According to RPBE on rescaled r2SCAN geometries, a free-standing 0.64 nm diameter [0001] nanowire of Os (P63/mmc) (10 atoms per unit cell) (remark: not checked against measurements) has an energy ΔE above the bulk crystalline phase (T = 0 K) of 1.993 eV/atom and a surface excess energy based on nominal area at 0 K of 3.60 J m-2.
At the PBEsol on rescaled r2SCAN geometries level, a free-standing 0.94 nm thick (110) film of Ta (Im-3m) (4 atomic layers) (remark: not checked against measurements) shows an energy ΔE above the bulk crystalline phase (T = 0 K) of 0.613 eV/atom and a surface excess energy based on nominal area at 0 K of 2.58 J m-2.
According to RPBE on rescaled r2SCAN geometries, a free-standing 0.72 nm thick (100) film of Cu (Fm-3m) (4 ML thick) (remark: not checked against measurements) has an energy ΔE above the bulk crystalline phase (T = 0 K) of 0.260 eV/atom and a surface excess energy based on nominal area at 0 K of 1.23 J m-2.
At the RPBE on rescaled r2SCAN geometries level, a free-standing 0.67 nm thick (110) film of Rh (Fm-3m) (5 ML thick) (remark: not checked against measurements) shows an energy ΔE above the bulk crystalline phase (T = 0 K) of 0.553 eV/atom and a surface excess energy based on nominal area at 0 K of 2.11 J m-2.
At the DFT-r2SCAN level, a free-standing 1.55 nm diameter [110] nanowire of Al3Sc (Pm-3m) (64 atoms per unit cell, composition Al48Sc16) (remark: not checked against measurements) shows an energy ΔE above the bulk crystalline phase (T = 0 K) of 0.419 eV/atom and a surface excess energy based on nominal area at 0 K of 1.52 J m-2.
At the PBEsol on rescaled r2SCAN geometries level, a free-standing 1.12 nm thick (10-10) film of MoP (P-6m2) (8 atomic layers, unlike faces with the top one P-terminated) (remark: not checked against measurements) shows an energy ΔE above the bulk crystalline phase (T = 0 K) of 0.384 eV/atom and a surface excess energy based on nominal area at 0 K of 2.43 J m-2.
At the RPBE on rescaled r2SCAN geometries level, a free-standing 1.2 nm thick (110) film of TiN (Fm-3m) (8 ML thick) (remark: not checked against measurements) shows an energy ΔE above the bulk crystalline phase (T = 0 K) of 0.240 eV/atom and a surface excess energy based on nominal area at 0 K of 2.38 J m-2.
At the DFT-r2SCAN level, a free-standing 1.17 nm thick (100) film of NbP (I41md) (7 ML thick) (remark: not checked against measurements; magnetic here, unlike the bulk, perhaps spuriously) shows an energy ΔE above the bulk crystalline phase (T = 0 K) of 0.474 eV/atom and a surface excess energy based on nominal area at 0 K of 2.77 J m-2.
At the RPBE on rescaled r2SCAN geometries level, a free-standing 0.44 nm thick (101) film of Al3Ti (I4/mmm) (D022 structure, 5 atomic layers, both faces Al-terminated and cut 0.87 Å above the next Al layer) (remark: not checked against measurements) shows an E − E_bulk per atom (0 K, μ of excess atoms set to that of metallic Al) of 0.666 eV/atom and a surface energy per nominal area at 0 K (excess atoms referenced to Al metal) of 1.45 J m-2.
According to PBEsol on rescaled r2SCAN geometries, a free-standing 0.67 nm thick (112) film of TaAs (I41md) (6 atomic layers, unlike faces with the top one Ta-terminated) (remark: not checked against measurements) has an energy ΔE above the bulk crystalline phase (T = 0 K) of 0.685 eV/atom and a surface excess energy based on nominal area at 0 K of 2.16 J m-2.
At the DFT-r2SCAN level, a free-standing 1.47 nm diameter [111] nanowire of Au (Fm-3m) (69 atoms per unit cell) (remark: not checked against measurements) shows an energy ΔE above the bulk crystalline phase (T = 0 K) of 0.325 eV/atom and a surface excess energy based on nominal area at 0 K of 1.09 J m-2.
According to PBEsol on rescaled r2SCAN geometries, a free-standing 0.81 nm diameter [111] nanowire of Ir (Fm-3m) (24 atoms per unit cell) (remark: not checked against measurements) has an energy ΔE above the bulk crystalline phase (T = 0 K) of 1.536 eV/atom and a surface excess energy based on nominal area at 0 K of 3.52 J m-2.
At the RPBE on rescaled PBEsol geometries level, a free-standing 2.99 nm thick (110) film of CoAl (Pm-3m) (15 ML thick) (remark: not checked against measurements) shows an energy ΔE above the bulk crystalline phase (T = 0 K) of 0.095 eV/atom and a surface excess energy based on nominal area at 0 K of 1.96 J m-2.
According to RPBE on rescaled r2SCAN geometries, a free-standing 1.72 nm diameter [001] nanowire of CuAl2 (I4/mcm) (78 atoms per unit cell, composition Al52Cu26) (remark: not checked against measurements) has an energy ΔE above the bulk crystalline phase (T = 0 K) of 0.248 eV/atom and a surface excess energy based on nominal area at 0 K of 1.15 J m-2.
According to RPBE on rescaled r2SCAN geometries, a free-standing 0.44 nm diameter [001] nanowire of WSi2 (I4/mmm) (9 atoms per unit cell, composition W3Si6) (remark: not checked against measurements; partly reconstructed from the ideal cut) has an energy ΔE above the bulk crystalline phase (T = 0 K) of 1.589 eV/atom and a surface excess energy based on nominal area at 0 K of 2.06 J m-2.
At the PBEsol on rescaled r2SCAN geometries level, a free-standing 1.1 nm thick (100) film of CoSi (P213) (20 atomic layers, both faces Co/Si-terminated and cut 0.87 Å above the next Co/Si layer) (remark: not checked against measurements) shows an energy ΔE above the bulk crystalline phase (T = 0 K) of 0.275 eV/atom and a surface excess energy based on nominal area at 0 K of 2.29 J m-2.